DFT results

- (0001) face of wurtzite-structure ZnO after hydroxylation, carrying 5.6 OH bridges per nm², In atom (in C2H6InO; bonded to O and C, and to 2 O of the surface) of the adsorbed product of the step O-InEt2* + H2O → O-InEt(OH)* + C2H6 (earlier: InEt3 binds at O-H and loses Et as C2H6), surface coverage 0.92 nm⁻²: r2SCAN+rVV10 (remark: the slab has an unscreened polarization field; the product may have lower forms) In–O bond length 2.13 Å, In–C bond length 2.16 Å, min. In-O bond length (to surface) 2.01 Å, maximum In–O bond distance to the substrate 2.16 Å, perpendicular height above the outermost heavy atom of the adsorbate-free substrate 1.5 Å